Simulation summary

Crystal & Space group & Theory & Frequency of the lowest Γ-point optical mode (negative values denote imaginary frequencies) [cm⁻¹] \\
\hline
Ta2W4Mo & No. 166 & r2SCAN meta-GGA & 134.2 \\
Ni4Cu3 & No. 146 & SevenNet-0 (machine-learned potential) & 140.3 \\